Simulation summary

a free-standing (010) film of 6 cation layers cut from polar orthorhombic (Pca21) HfO2, polar axis c, with 1 NH3 taken up on each face per 26 Å² cell by r2SCAN+rVV10 (remark: not checked against measurements) => (d_1,2 − d_bulk)/d_bulk for cation planes numbered from the surface (mean over both sides of the slab) -2.6 %, (d_2,3 − d_bulk)/d_bulk for cation planes numbered from the surface (mean over both sides of the slab) 0.4 %, (d_3,4 − d_bulk)/d_bulk for cation planes numbered from the surface (mean over both sides of the slab) -0.5 %
vacuum-separated Hf0.5Zr0.5O2 (111) slab containing 3 cation layers and constructed from the monoclinic structure (space group P21/c), Hf and Zr in alternate planes, with 4 H2O taken up on each face per 49 Å² cell by r2SCAN+rVV10 (remark: not checked against measurements; sensitive to the arrangement of H) => relaxation of the metal-layer spacing d_1,2 compared with the bulk crystal (first layer on the side with the higher vacuum energy level) 0.2 %, relaxation of the metal-layer spacing d_2,3 compared with the bulk crystal (first layer on the side with the higher vacuum energy level) 0.4 %
free-standing (001) slab of nonpolar orthorhombic (Pbcn) ZrO2 with 4 cation layers, indexed on a 5.0 × 5.6 × 5.2 Å cell, bare by r2SCAN+rVV10 (remark: this method missed its lab check; the Pbcn crystal isn't quite a minimum; the film left that phase as it relaxed, and what it became depends on the search) => (d_1,2 − d_bulk)/d_bulk for cation planes numbered from the surface (mean over both sides of the slab) 6.5 %, (d_2,3 − d_bulk)/d_bulk for cation planes numbered from the surface (mean over both sides of the slab) 5.4 %